binary-encounter-Bethe (BEB) theory on G0W0 levels//ωB97X-D3(BJ) predicts that gaseous IrOBr2 (name: dibromooxoiridium) (remark: not checked against measurements) has a total electron-impact ionization cross section at 70 eV of 15.4 Å², a total electron-impact ionization cross section at 100 eV of 14.8 Å², a total electron-impact ionization cross section at 200 eV of 11.7 Å², a total electron-impact ionization cross section at 500 eV of 6.85 Å² and a total electron-impact ionization cross section at 1000 eV of 4.15 Å².
binary-encounter-Bethe (BEB) theory on G0W0 levels//ωB97X-D3(BJ) predicts that gaseous SiF2(OEt) (name: ethoxodifluorosilicon) (remark: not checked against measurements) has a total electron-impact ionization cross section at 70 eV of 11.6 Å², a total electron-impact ionization cross section at 100 eV of 11.8 Å², a total electron-impact ionization cross section at 200 eV of 10.0 Å², a total electron-impact ionization cross section at 500 eV of 6.21 Å² and a total electron-impact ionization cross section at 1000 eV of 3.85 Å².
binary-encounter-Bethe (BEB) theory on G0W0 levels//ωB97X-D3(BJ) predicts that gaseous Mg(SMe)2 (name: bis(methanethiolato)magnesium) (remark: not checked against measurements) has a total electron-impact ionization cross section at 70 eV of 17.8 Å², a total electron-impact ionization cross section at 100 eV of 16.6 Å², a total electron-impact ionization cross section at 200 eV of 12.3 Å², a total electron-impact ionization cross section at 500 eV of 6.86 Å² and a total electron-impact ionization cross section at 1000 eV of 4.07 Å².
binary-encounter-Bethe (BEB) theory on G0W0 levels//ωB97X-D3(BJ) gives gaseous GaMe2(SiMe3) (name: dimethyl(trimethylsilyl)gallium) (remark: not checked against measurements) a total electron-impact ionization cross section at 70 eV of 23.7 Å², a total electron-impact ionization cross section at 100 eV of 22.7 Å², a total electron-impact ionization cross section at 200 eV of 17.7 Å², a total electron-impact ionization cross section at 500 eV of 10.4 Å² and a total electron-impact ionization cross section at 1000 eV of 6.35 Å².
binary-encounter-Bethe (BEB) theory on G0W0 levels//ωB97X-D3(BJ) predicts that gaseous PHCl (name: chlorohydridophosphorus) (remark: not checked against measurements) has a total electron-impact ionization cross section at 70 eV of 7.59 Å², a total electron-impact ionization cross section at 100 eV of 7.11 Å², a total electron-impact ionization cross section at 200 eV of 5.31 Å², a total electron-impact ionization cross section at 500 eV of 2.97 Å² and a total electron-impact ionization cross section at 1000 eV of 1.76 Å².
binary-encounter-Bethe (BEB) theory on G0W0 levels//ωB97X-D3(BJ) gives gaseous Ir(allyl)(CO)3 (name: (allyl)tricarbonyliridium) (remark: not checked against measurements) a total electron-impact ionization cross section at 70 eV of 23.4 Å², a total electron-impact ionization cross section at 100 eV of 23.2 Å², a total electron-impact ionization cross section at 200 eV of 19.0 Å², a total electron-impact ionization cross section at 500 eV of 11.5 Å² and a total electron-impact ionization cross section at 1000 eV of 7.03 Å².
binary-encounter-Bethe (BEB) theory on G0W0 levels//ωB97X-D3(BJ) gives gaseous La(NH2)(OiPr)2 (name: amidodiisopropoxolanthanum) (remark: not checked against measurements) a total electron-impact ionization cross section at 70 eV of 31.1 Å², a total electron-impact ionization cross section at 100 eV of 30.3 Å², a total electron-impact ionization cross section at 200 eV of 24.1 Å², a total electron-impact ionization cross section at 500 eV of 14.2 Å² and a total electron-impact ionization cross section at 1000 eV of 8.60 Å².
binary-encounter-Bethe (BEB) theory on G0W0 levels//ωB97X-D3(BJ) predicts that gaseous Si(SiH3)2 (name: bis(silyl)silicon) (remark: not checked against measurements) has a total electron-impact ionization cross section at 70 eV of 13.7 Å², a total electron-impact ionization cross section at 100 eV of 12.4 Å², a total electron-impact ionization cross section at 200 eV of 8.91 Å², a total electron-impact ionization cross section at 500 eV of 4.83 Å² and a total electron-impact ionization cross section at 1000 eV of 2.83 Å².
binary-encounter-Bethe (BEB) theory on G0W0 levels//ωB97X-D3(BJ) gives gaseous AsMe2(tBu) (name: (tert-butyl)dimethylarsine) (remark: not checked against measurements) a total electron-impact ionization cross section at 70 eV of 22.9 Å², a total electron-impact ionization cross section at 100 eV of 21.9 Å², a total electron-impact ionization cross section at 200 eV of 16.9 Å², a total electron-impact ionization cross section at 500 eV of 9.65 Å² and a total electron-impact ionization cross section at 1000 eV of 5.79 Å².
binary-encounter-Bethe (BEB) theory on G0W0 levels//ωB97X-D3(BJ) gives gaseous TeS2 (name: tellurium disulfide) (remark: not checked against measurements) a total electron-impact ionization cross section at 70 eV of 13.1 Å², a total electron-impact ionization cross section at 100 eV of 12.0 Å², a total electron-impact ionization cross section at 200 eV of 8.71 Å², a total electron-impact ionization cross section at 500 eV of 4.76 Å² and a total electron-impact ionization cross section at 1000 eV of 2.80 Å².
binary-encounter-Bethe (BEB) theory on G0W0 levels//ωB97X-D3(BJ) gives gaseous C2F3I (name: trifluoroiodoethylene) (remark: not checked against measurements) a total electron-impact ionization cross section at 70 eV of 11.2 Å², a total electron-impact ionization cross section at 100 eV of 11.2 Å², a total electron-impact ionization cross section at 200 eV of 9.45 Å², a total electron-impact ionization cross section at 500 eV of 5.85 Å² and a total electron-impact ionization cross section at 1000 eV of 3.63 Å².
binary-encounter-Bethe (BEB) theory on G0W0 levels//ωB97X-D3(BJ) predicts that gaseous Hf(SiH3)(OMe)3 (name: trimethoxo(silyl)hafnium) (remark: not checked against measurements) has a total electron-impact ionization cross section at 70 eV of 24.1 Å², a total electron-impact ionization cross section at 100 eV of 23.4 Å², a total electron-impact ionization cross section at 200 eV of 18.7 Å², a total electron-impact ionization cross section at 500 eV of 11.0 Å² and a total electron-impact ionization cross section at 1000 eV of 6.71 Å².
binary-encounter-Bethe (BEB) theory on G0W0 levels//ωB97X-D3(BJ) gives gaseous Zr(allyl)Cl3 (name: (allyl)trichlorozirconium) (remark: not checked against measurements) a total electron-impact ionization cross section at 70 eV of 22.5 Å², a total electron-impact ionization cross section at 100 eV of 21.6 Å², a total electron-impact ionization cross section at 200 eV of 16.7 Å², a total electron-impact ionization cross section at 500 eV of 9.65 Å² and a total electron-impact ionization cross section at 1000 eV of 5.80 Å².
binary-encounter-Bethe (BEB) theory on G0W0 levels//ωB97X-D3(BJ) predicts that gaseous Cr(CO)4(PF3) (name: tetracarbonyl(trifluorophosphine)chromium) (remark: not checked against measurements) has a total electron-impact ionization cross section at 70 eV of 21.2 Å², a total electron-impact ionization cross section at 100 eV of 22.0 Å², a total electron-impact ionization cross section at 200 eV of 19.3 Å², a total electron-impact ionization cross section at 500 eV of 12.4 Å² and a total electron-impact ionization cross section at 1000 eV of 7.77 Å².
binary-encounter-Bethe (BEB) theory on G0W0 levels//ωB97X-D3(BJ) predicts that gaseous Pd(OH)2 (name: dihydroxopalladium) (remark: not checked against measurements) has a total electron-impact ionization cross section at 70 eV of 10.2 Å², a total electron-impact ionization cross section at 100 eV of 10.3 Å², a total electron-impact ionization cross section at 200 eV of 8.77 Å², a total electron-impact ionization cross section at 500 eV of 5.49 Å² and a total electron-impact ionization cross section at 1000 eV of 3.41 Å².
binary-encounter-Bethe (BEB) theory on G0W0 levels//ωB97X-D3(BJ) gives gaseous FeS2 (name: iron disulfide) (remark: not checked against measurements; a ground state's spin is unsure; spin-contaminated) a total electron-impact ionization cross section at 70 eV of 11.3 Å², a total electron-impact ionization cross section at 100 eV of 10.8 Å², a total electron-impact ionization cross section at 200 eV of 8.55 Å², a total electron-impact ionization cross section at 500 eV of 5.11 Å² and a total electron-impact ionization cross section at 1000 eV of 3.14 Å².